According to DFT (r2SCAN), In<sub>2</sub>AlPAs<sub>2</sub> in Imm2, No. 44 has a lattice constant a of 4.150 Å, a lattice constant b of 12.52 Å, a lattice constant c of 5.888 Å, a density of 4.751 g/cm³, a mean distance to the nearest neighbour of 2.480 Å and a shortest distance between two atoms of 2.424 Å.